{"formula": "α-GaN", "case": "manganese on the gallium site neighboring cadmium on the gallium site, lowest formation energy configuration for each q", "xc": "r2SCAN meta-GGA", "remark": "not checked against measurements", "transition level above valence band (0/-1) [eV]": 1.25, "pressure coefficient of the transition level's height above the valence band (0/-1) [meV/GPa]": 12, "pressure coefficient of the transition level's depth below the conduction band (0/-1) [meV/GPa]": 24}
{"formula": "cubic GaAs", "case": "iridium on the gallium site, net spin moment: 2 μB for charge 0, 3 μB for charge -1", "xc": "HSE06 hybrid DFT", "remark": "the spin is unsure", "transition level above valence band (0/-1) [eV]": 0.84, "transition level below conduction band (0/-1) [eV]": 0.51}
{"formula": "c-BN", "case": "beryllium on the boron site neighboring beryllium on the boron site, lowest formation energy configuration for each q", "xc": "DD-r2SCAN", "remark": "the spin is unsure; not checked against measurements", "transition level above valence band (0/-1) [eV]": 0.40, "pressure coefficient of the transition level's height above the valence band (0/-1) [meV/GPa]": 0, "pressure coefficient of the transition level's depth below the conduction band (0/-1) [meV/GPa]": 3}
{"formula": "monoclinic HfO2", "sg": "#14", "case": "hydrogen at an interstitial site neighboring a hafnium vacancy, total spin moment of 0 μB in the +1 charge state and 1 μB in the 0 charge state, with a metastable structure in the 0 charge state", "xc": "HSE06 hybrid DFT", "transition level above valence band (+1/0) [eV]": 1.66, "transition level below conduction band (+1/0) [eV]": 4.06}
{"formula": "HfZrO4", "sg": "Pc", "case": "Au on Hf's site, net spin 1 μB at charge 0 and 0 μB at charge -1", "xc": "r2SCAN meta-GGA", "remark": "this method missed its lab check", "transition level above valence band (0/-1) [eV]": 0.89, "transition level below conduction band (0/-1) [eV]": 3.57}
{"formula": "diamond cubic Si", "case": "oxygen at an interstitial site neighboring nitrogen at an interstitial site, net spin moment: 1 μB for charge 0, 0 μB for charge -1", "xc": "HSE06 hybrid DFT", "remark": "one charge is never the lowest (negative U)", "transition level above valence band (0/-1) [eV]": 1.02, "transition level below conduction band (0/-1) [eV]": 0.12}
{"formula": "GeAsSe", "sg": "#52", "case": "oxygen at an interstitial site", "xc": "DD-RSH-CAM", "remark": "a lower state may be missing; the guest may have taken a host atom's site; this method missed its lab check", "transition level above valence band (+2/0) [eV]": 0.44, "transition level below conduction band (+2/0) [eV]": 2.03}
{"formula": "wurtzite AlN", "sg": "#186", "case": "sodium on the aluminum site, net spin moment: 1 μB for charge -1, 0 μB for charge -2", "xc": "HISS", "remark": "this method missed its lab check", "transition level above valence band (-1/-2) [eV]": 2.32, "transition level below conduction band (-1/-2) [eV]": 4.30}